First-principles data

According to binary-encounter-Bethe (BEB) theory on G0W0 levels//ωB97X-D3(BJ), gaseous BeI2 (name: beryllium diiodide) (remark: not checked against measurements) has a total electron-impact ionization cross section Q_ion(12 eV) of 1.13 Å², a total electron-impact ionization cross section Q_ion(15 eV) of 3.79 Å², a total electron-impact ionization cross section Q_ion(20 eV) of 7.15 Å², a total electron-impact ionization cross section Q_ion(30 eV) of 10.8 Å², a total electron-impact ionization cross section Q_ion(50 eV) of 12.6 Å² and a total electron-impact ionization cross section Q_ion(70 eV) of 12.3 Å².
According to binary-encounter-Bethe (BEB) theory on Hartree-Fock orbitals with an ωB97M-V threshold, gaseous RuO2Cl2 (name: dichlorodioxoruthenium) (remark: not checked against measurements; its ionization threshold is unsure) has a total electron-impact ionization cross section Q_ion(12 eV) of 0.122 Å², a total electron-impact ionization cross section Q_ion(15 eV) of 0.887 Å² and a total electron-impact ionization cross section Q_ion(20 eV) of 3.24 Å².
According to binary-encounter-Bethe (BEB) theory on G0W0 levels//ωB97X-D3(BJ), gaseous Ni(O2CH)2 (name: bis(formato)nickel) (remark: not checked against measurements; a ground state's spin is unsure) has a total electron-impact ionization cross section Q_ion(12 eV) of 0.0657 Å², a total electron-impact ionization cross section Q_ion(15 eV) of 0.958 Å², a total electron-impact ionization cross section Q_ion(20 eV) of 3.08 Å², a total electron-impact ionization cross section Q_ion(30 eV) of 6.87 Å², a total electron-impact ionization cross section Q_ion(50 eV) of 10.8 Å² and a total electron-impact ionization cross section Q_ion(70 eV) of 12.4 Å².
According to binary-encounter-Bethe (BEB) theory on G0W0 levels//ωB97X-D3(BJ), gaseous PO(OH) (name: hydroxooxophosphorus) (remark: not checked against measurements) has a total electron-impact ionization cross section Q_ion(12 eV) of 0.0530 Å², a total electron-impact ionization cross section Q_ion(15 eV) of 0.504 Å², a total electron-impact ionization cross section Q_ion(20 eV) of 1.77 Å², a total electron-impact ionization cross section Q_ion(30 eV) of 3.78 Å², a total electron-impact ionization cross section Q_ion(50 eV) of 5.66 Å² and a total electron-impact ionization cross section Q_ion(70 eV) of 6.25 Å².